We ran r²SCAN on tetragonal Ag$_{3}$Mg$_{4}$ in I4/mmm and found that its net magnetic moment μ is 0.00 Bohr magnetons per atom.

We ran r²SCAN on monoclinic CoFeSi$_{2}$ in P2$_{1}$ and found that its bulk elastic modulus is 234 GPa.

When cubic Be$_{7}$Ni in Fm-3m (spin-orbit: if heavy) is calculated with isotropic Eliashberg theory in r2SCAN, the T$_{c}$ (iso. Eliashberg, r2SCAN, incl. any SOC correction) is 0.8 K.

We ran r²SCAN on tetragonal Li$_{2}$Ge$_{3}$B$_{12}$ in P4$_{2}$/mmc and found that its net magnetic moment μ is 0.00 Bohr magnetons per atom.

When tetragonal Rh$_{4}$TiSc$_{3}$SbTe$_{3}$ in P-42m is calculated with r²SCAN, the density ρ is 7.53 g/cm^3, the energy above the lowest-energy combination of other phases is 12 meV/atom and the cohesive energy is 5.10 eV atom⁻¹.

We ran r²SCAN on tetragonal Be$_{4}$CuCoFe$_{2}$ in P4/mmm and found that its shear modulus is 104 GPa and its Young's modulus is 255 GPa.

We ran r²SCAN on a (110)-oriented surface of tetragonal SrGe$_{2}$ in I4$_{1}$/amd and found that its surface energy σ is 0.58 J m-2.

We ran r²SCAN on 8H-SiC in P63mc and found that its maximum electromechanical coupling coefficient k_t² is 0.0 %, its maximum longitudinal piezoelectric coefficient d$_{33}$ is 0.1 pC/N, its e$_{33}$,max is 0.03 C m⁻², its largest transverse piezoelectric stress coefficient e$_{31}$,f of a film clamped in plane is 0.03 C m⁻², its maximum longitudinal piezoelectric voltage coefficient is 0.9 mV m/N and its max. harvester FoM e$_{31}$,f²/ε is 0.0 GPa.